Simulation summary

When Ag2PdBr2Cl2 in Cmce is calculated with r2SCAN + spin-orbit coupling, the valence spin splitting is 0.00 meV, the valence spin splitting coefficient α is 0.00 eV Å, the conduction spin splitting is 0.00 meV and the conduction spin splitting coefficient α is 0.00 eV Å.
We ran r2SCAN + spin-orbit coupling on C<sub>20</sub>H<sub>14</sub>Te<sub>2</sub> in C2/c and found that its valence spin splitting is 0.00 meV, its valence spin splitting coefficient α is 0.00 eV Å, its conduction spin splitting is 0.00 meV and its conduction spin splitting coefficient α is 0.00 eV Å.
We ran r2SCAN + spin-orbit coupling on C<sub>11</sub>H<sub>12</sub>O<sub>4</sub> in Cc and found that its valence spin splitting is 0.00 meV and its conduction spin splitting is 0.00 meV.
We ran r2SCAN + spin-orbit coupling on TlCaIO<sub>6</sub> in P-31c and found that its valence spin splitting is 0.00 meV, its valence spin splitting coefficient α is 0.00 eV Å, its conduction spin splitting is 0.00 meV and its conduction spin splitting coefficient α is 0.00 eV Å.
When C<sub>14</sub>H<sub>18</sub>Cl<sub>3</sub>NO<sub>2</sub>S in P2<sub>1</sub> is calculated with r2SCAN + spin-orbit coupling, the valence spin splitting is 0.00 meV and the conduction spin splitting is 1 meV.
When Rb<sub>2</sub>BaCaCl<sub>6</sub> in P2<sub>1</sub>/c is calculated with r2SCAN + spin-orbit coupling, the valence spin splitting is 0.00 meV, the valence spin splitting coefficient α is 0.00 eV Å, the conduction spin splitting is 0.00 meV and the conduction spin splitting coefficient α is 0.00 eV Å.
We ran r2SCAN + spin-orbit coupling on Cs<sub>2</sub>NaLuF<sub>6</sub> in Fm-3m and found that its valence spin splitting is 0.00 meV, its valence spin splitting coefficient α is 0.00 eV Å, its conduction spin splitting is 0.00 meV and its conduction spin splitting coefficient α is 0.00 eV Å.
When Mg3As2 in P42/nmc is calculated with r2SCAN + spin-orbit coupling, the valence spin splitting is 0.00 meV, the valence spin splitting coefficient α is 0.00 eV Å, the conduction spin splitting is 0.00 meV and the conduction spin splitting coefficient α is 0.00 eV Å.
When TaNbO4 in C2/m is calculated with r2SCAN + spin-orbit coupling, the valence spin splitting is 0.00 meV, the valence spin splitting coefficient α is 0.00 eV Å, the conduction spin splitting is 0.00 meV and the conduction spin splitting coefficient α is 0.00 eV Å.
We ran r2SCAN + spin-orbit coupling on C<sub>6</sub>H<sub>4</sub>N<sub>2</sub>S<sub>4</sub> in P2<sub>1</sub>/c and found that its valence spin splitting is 0.00 meV, its valence spin splitting coefficient α is 0.00 eV Å, its conduction spin splitting is 0.00 meV and its conduction spin splitting coefficient α is 0.00 eV Å.
We ran r2SCAN + spin-orbit coupling on CdC<sub>6</sub>O<sub>4</sub>Cl<sub>2</sub>·3H<sub>2</sub>O in C2/c and found that its valence spin splitting is 0.00 meV, its valence spin splitting coefficient α is 0.00 eV Å, its conduction spin splitting is 0.00 meV and its conduction spin splitting coefficient α is 0.00 eV Å.
When Ba<sub>2</sub>MoN<sub>3</sub> in P-1 is calculated with r2SCAN + spin-orbit coupling, the valence spin splitting is 0.00 meV, the valence spin splitting coefficient α is 0.00 eV Å, the conduction spin splitting is 0.00 meV and the conduction spin splitting coefficient α is 0.00 eV Å.